DFT results

* ZrTi2O (Cc): r²SCAN enthalpy of formation -1.5 eV per atom
* AgGe63 (P-43m): r²SCAN total magnetic moment per atom 0.0 μ_B/atom
* Gd₂AgO₄ (No. 64): r²SCAN (remark: the magnetic order is undecided) energy advantage of parallel spin alignment over the best alternative arrangement -4.3 meV per magnetic atom
* In₆S₇(0 0 1) (No. 11): r2SCAN+rVV10 (remark: may be polar) surface energy per unit area 0.5 J/m^2
* B27 TiSi, Os at infinite dilution: r²SCAN solution energy of Os on the Si site 1.12 eV, enthalpy of solution of Os substituting for Si at the solubility limit 2.05 eV, relaxation volume of Os on the Si site 6.4 Å^3, Os–vacancy binding energy for Os on the Si site 0.50 eV
* In10Ge2O19 (Cmc21): HSE06 enthalpy of formation -1.5 eV per atom
* HgIn₄Te₂Se (No. 10), neutral selenium vacancy defect (Vac_Se), Se-rich: r2SCAN+rVV10 ΔEf 1.7 eV
* PdP₂(1 0 0) (No. 15): r²SCAN work function Φ 5.2 eV
* HfVAs(2 1 0) (No. 62): r²SCAN molecular CH₄ adsorption energy (DFT, r2SCAN) -0.22 eV
* Cu₆ZrO₈ (No. 225): r²SCAN computed minimum vertical gap between the valence and conduction bands 0.50 eV
* rhombohedral BiFeO3 (R3c), (10-14) surface: r2SCAN+U+rVV10 surface energy per unit area 1.2 J/m^2
* MoZn₅(1 0 1) (No. 71): r²SCAN work function Φ 4.8 eV
* AgCuZnGeTe₄ (No. 82): HSE06+D3 computed bandgap 0.5 eV
* Ba₂Zn₃Ga₅ (No. 115): r2SCAN+rVV10 D_calc 6.28 g cm⁻³, energy above the convex hull of competing phases 34 meV/atom, cohesive energy of the solid 2.88 eV per atom, total DOS at the Fermi energy 0.39 per eV per atom
* Mg₄TiN₄ (No. 2): r²SCAN minimum anti-site pair energy 1.23 eV
* SrZr₂O₅(0 1 1) (No. 62): r²SCAN surface energy per unit area 0.9 J/m^2